Calculated properties

compound & space group & case & theory & surface formation energy [J m⁻²] \\
\hline
Sc3GaO & Pm-3m & (110) surface & r2SCAN & 1.48 \\
W₂Si (tungsten silicide) & I4/mcm, tetragonal & (211) face & r2SCAN+rVV10 & 2.91 \\
intermetallic ZrMn₄Ga₄Al₄ & I4/mmm, tetragonal & (100) face & r2SCAN & 1.36 \\
EuIrSi₃ (europium iridium silicide) & I4mm, tetragonal & (103) face & r2SCAN & 1.48 \\